Computed values

Crystal; Case; Functional; Remark; Reaction energy at infinite separation of reactants and products [eV]
Si dangling bond backed by two Si and one O near the SiO2/Si0.75Ge0.25(001) interface, with the Si0.75Ge0.25 strained to Si; 0.7 Å into the Si0.75Ge0.25 from interface 2, total charge 0, reaction: Si• + HF → Si-F + H; r²SCAN+rVV10; "one path at one site in one model; not checked against measurements"; 0.08
an N dangling bond (backed by two Ga and one Al) near the interface of Si3N4 on the polar faces of Al0.25Ga0.75N; 0.9 Å into the Al0.25Ga0.75N from interface 2, the N face, (000-1), of Al0.25Ga0.75N against Si3N4, total charge 0, reaction: N• + H2 → N-H + H; r²SCAN+rVV10; "one path at one site in one model; not checked against measurements"; -0.18